Calculated properties

Within DFT-r2SCAN, an In atom (bonded to 5 O; 3.55 Å from the defect) at interstitial H (charge -1; as H on metal; nearest metals Zn at 1.7 Å, In at 1.8 Å, Ga at 2.9 Å, Zn at 3.0 Å and In at 3.2 Å) in InGaZnO4 (amorphous) (remark: such values missed their lab check, which had only other elements; a learned potential made the glass; usually not the lowest form at this charge; includes a lasting rearrangement of the glass) is found to have a ¹¹⁵In C_Q of 248 MHz and an asymmetry parameter η of the electric field gradient tensor of 0.51. Within LAK on r²SCAN geometries, an In atom (bonded to 6 O; 2.63 Å from the defect) at interstitial H (charge -1; as H on metal; nearest metals In at 1.8 Å, Ga at 2.4 Å, In at 2.6 Å, In at 3.2 Å and Zn at 3.4 Å) in a-In–Ga–Zn–O with cation ratio In:Ga:Zn = 2:1:1 (remark: such values missed their lab check, which had only other elements; a learned potential made the glass; usually not the lowest form at this charge; includes a lasting rearrangement of the glass; the sign means little, as η is near 1) is found to have a ¹¹⁵In C_Q of 229 MHz. Within r²SCAN with semicore states, an In atom (bonded to 4 O at 2.04 to 2.17 Å) in amorphous In-Ga-Zn oxide (In:Ga:Zn = 10:1:1) (defect-free, quenched sample 2) (remark: such values missed their lab check, which had only other elements; a learned potential made the glass) is found to have a ¹¹⁵In C_Q of 292 MHz.